DFT results

crystal	case	functional	remark	elastic stiffness coefficient c11 (Voigt notation) [GPa]	elastic stiffness coefficient c12 (Voigt notation) [GPa]	elastic stiffness coefficient c13 (Voigt notation) [GPa]	elastic stiffness coefficient c33 (Voigt notation) [GPa]	elastic stiffness coefficient c44 (Voigt notation) [GPa]
wurtzite AlN with Ti on 4.17% of the cation sites and C on 4.17% of the anion sites	stress-free, one quasi-random Al46Ti2C2N46 cell, single domain	r²SCAN	not checked against measurements	396	140	108	362	120